Calculated properties

We ran r2SCAN + SOC on hole-type charge carriers in 3R-WS2 (remark: The undoped crystal's own electrons and holes change the coefficient by 10 μV/K or more up to 10¹⁸ per cm³ at 900 K, and the second set's often at heavier doping and lower temperature too. Those values hang on the gap, and on giving electrons and holes the same relaxation time. r2SCAN usually makes a gap too narrow. HSE06 gives these bands a gap of 1.45 eV) and found that its thermopower at 900 K for a doping level of 1e+18 cm⁻³ is 545 μV K⁻¹, its thermopower at 900 K for a doping level of 1e+19 cm⁻³ is 390 μV K⁻¹, its thermopower at 900 K for a doping level of 1e+20 cm⁻³ is 202 μV K⁻¹ and its thermopower at 900 K for a doping level of 1e+21 cm⁻³ is 85 μV K⁻¹.
We ran r2SCAN + SOC on n-type carriers in Sr8Sb4OF2 (I4/mmm) and found that its thermopower at 900 K for a doping level of 1e+18 cm⁻³ is -570 μV K⁻¹, its thermopower at 900 K for a doping level of 1e+19 cm⁻³ is -376 μV K⁻¹, its thermopower at 900 K for a doping level of 1e+20 cm⁻³ is -194 μV K⁻¹ and its thermopower at 900 K for a doping level of 1e+21 cm⁻³ is -65 μV K⁻¹.